Simulation summary

| Formula | Symmetry | System | Theory | Remark | Result |
|---|---|---|---|---|---|
| cubic AsB | - | Cl(As) defect, charge +2 | DFT-r2SCAN | rough, as an atom is too loosely held to be harmonic | longitudinal force constant Φ_L(Cl–B) for the 2 B atoms nearest to Cl -2.1 eV/Å²; Cl–B stretching force constant for the 3rd to 4th nearest B atoms -2.1 eV/Å² |
| otherwise hydrogen-terminated Ge(110) surface | - | reaction GeCl3* + H* → GeCl2* + HCl(g) (elimination from an adsorbed fragment; the group's Cl leaves with the other site's H) at two bonded surface atoms (Ge-GeCl3 and Ge-H), 1.36 nm² cell | rev-vdW-DF2//r2SCAN+rVV10 | not checked against measurements | ΔE‡ 1.46 eV; ΔE‡_rev (adsorbed products) 0.03 eV; effective energy barrier including the desorption step (largest climb from any state to any later state) 1.63 eV |
| gas-phase Hf(N(CH3)2)4 + H2O2 → Hf(N(CH3)2)3(OOH) + HN(CH3)2 | - | - | ωB97M-V//ωB97X-D3(BJ) | - | Eckart κ(T) for the highest transition state at T = 100 °C 1; Eckart κ(T) for the highest transition state at T = 200 °C 1; Eckart κ(T) for the highest transition state at T = 300 °C 1; Eckart κ(T) for the highest transition state at T = 400 °C 1 |
| HfO4Zr | P-1, triclinic | Pd(Hf) defect, an ordered alloy | G0W0@r2SCAN + r2SCAN relaxation energies | less sure for a partly filled d or f shell; a charge may not be stable; the host's gap may be too narrow; not converged with the cell's size; not checked against measurements | charge-state transition level (-/0) referenced to the VBM 2.41 eV; charge-state transition level (2-/-) referenced to the VBM 2.54 eV |